DFT results

formula & symmetry & case & method & remark & result \\
\hline
amorphous InGaZnO4 of low density (5.24 g/cm³) & - & Zn atom (bonded to 4 O; 3.83 Å from the defect) at an O vacancy holding one H (charge -1; as H on metal; the missing O was bonded to 1 Ga and 2 Zn; nearest metals Zn at 1.6 Å, Ga at 1.7 Å, Zn at 2.1 Å, Zn at 2.8 Å and Zn at 3.7 Å) & DFT (r2SCAN) & such values missed their lab check; a learned potential made the glass; it may ionize in a larger cell; metals trap two of the electrons, and in HSE06 such forms are almost never as stable as charge +1 & quadrupole coupling C_Q of ⁶⁷Zn 21.5 MHz; field-gradient asymmetry η 0.28 \\
indium-doped wurtzite GaN (33.3% of cation sites) & - & (0001)-oriented film at -1% epitaxial strain, biaxial, one Ga$_{32}$In$_{16}$N$_{48}$ special quasirandom structure, uniform switching through the hexagonal layered (h-BN-type) phase & r2SCAN+rVV10 & - & mean travel of the anions relative to the cations 1.351 Å; effective charge of an anion over its travel -2.94 e \\
H atom transfer from adsorbed SiH$_{2}$Br$_{2}$ to the Si-terminated C54-TiSi$_{2}$(111) surface, leaving SiHBr$_{2}$* & - & - & rev-vdW-DF2 & this method missed its lab check; no saddle, as the path falls straight to the products; the top lies below the separated reactants or products & energy of the proposed path's top above the adsorbed reactant -0.02 eV; energy of the proposed path's top relative to the gas-phase reactant -0.61 eV \\
the gas-phase reaction BHF2 → BF2 + H & - & - & a collision-limit estimate on PBE0-D3(BJ) & not checked against measurements & log10 of an upper bound on the high-pressure rate constant in s⁻¹ (200 °C) -31.3; log10 of an upper bound on the high-pressure rate constant in s⁻¹ (300 °C) -22.9; log10 of an upper bound on the high-pressure rate constant in s⁻¹ (400 °C) -17.0 \\
adsorbed Al(CH$_{3}$)F$_{2}$ on Mo(110) & - & - & RPBE//rev-vdW-DF2 & the same calculation in rev-vdW-DF2 missed its lab check; some starts fell apart, so it may be short-lived & adsorption energy (negative if bound) -1.07 eV; formation energy (against Al(s), CH4(g), HF(g) and H2(g)) -2.95 eV \\
hydroxylated monoclinic HfO2(-111), with 2.3 terminal OH and 2.3 bridging OH per nm² & - & surface O atom (bonded to 3 Hf, and to Si of the adsorbate; 1.0 Å below the adsorbate-free surface's top heavy atom) beside intact adsorbed Si2Cl6, coverage 0.76 per nm² & r2SCAN ΔSCF on r2SCAN+rVV10 geometries & its lab check passed, but had no case like this; partly dissociated, with a bond stretched by over 18%; at best metastable, as a reacted form is lower & core-level O 1s binding energy (from the vacuum level of the adsorbate-free surface, calibrated to one measured line) 536.04 eV; core-level O 1s binding-energy shift (relative to the substrate's own line) 0.83 eV; initial-state part of the O 1s shift (relative to the substrate's own line) 0.50 eV; final-state (screening) part of the O 1s shift (relative to the substrate's own line) 0.33 eV \\
ScSi & Cmcm, orthorhombic & scandium self-interstitial (Sc$_{i}$) & DFT (r2SCAN) & not checked against measurements; uses lower magnetic states in which it wasn't relaxed & migration volume (along b) 9.5 Å³; Vineyard attempt frequency (along b) 21 THz; magnitude of the saddle's imaginary frequency (along b) 2.7 THz \\
step in which adsorbed CH$_{2}$CH and adsorbed O react to give adsorbed C$_{2}$H$_{2}$ and adsorbed OH on Ru(10-15) & - & - & optB88-vdW//rev-vdW-DF2 & the same calculation in rev-vdW-DF2 missed its lab check & activation barrier from the separately adsorbed reactants 1.34 eV \\
first intermediate in the aqueous cleavage of the Hf-O bond of Hf(OH)3-OTi(OH)3 (a cluster model of doped or mixed HfO2) by HCl & - & 3 further explicit waters, etchant at 1 mol/L, its parts already together, a path on which the metal first binds the new group; at this point: with the bond whole and a new group other than water on the metal & ωB97M-V/SMD//B3LYP-D4 & - & Hf-O Wiberg bond order (bond to the leaving group) 0.70; intrinsic atomic orbital charge on the central Hf 1.62 e; intrinsic atomic orbital charge on the leaving O -0.75 e; Hf-Cl Wiberg bond order (new bond) 0.64 \\
quartz (SiO$_{2}$) & P3$_{2}$21, trigonal & gold substituting for silicon (Au$_{Si}$), net spin moment: 1 μB for charge 0, 0 μB for charge -1 & DD-r2SCAN & such barriers missed their lab check, and real ones can be far lower & Marcus capture barrier (hole capture at charge -1) 1.40 eV \\
gas-phase reaction cyclo[C(CHCH3)CHCHCHCH] → cyclo[C(CHCH2)CHCHCHCH] + H & - & - & ωB97M(2)//PBE0-D3(BJ) & - & reaction enthalpy at 298 K 336.5 kJ/mol \\
Co/Si-terminated CoSi(100) with one Si atom 4.4 Å below the surface replaced by I & - & - & BEEF-vdW on rescaled rev-vdW-DF2 geometries & the same calculation in rev-vdW-DF2 missed its lab check on pure metals; the clean slab may be magnetic & substitution energy (I taken from gaseous HI minus ½ H2, Si returned to solid Si) 5.56 eV \\